DFT results

compound  symmetry  theory  G_VRH [GPa]  E_VRH [GPa]  elastic constant C11 [GPa]  elastic constant C12 [GPa]  elastic constant C13 [GPa]
TlAlF6  R-3, No. 148  DFT-PBEsol  27.99  64.79  60.05  -3.81  29.25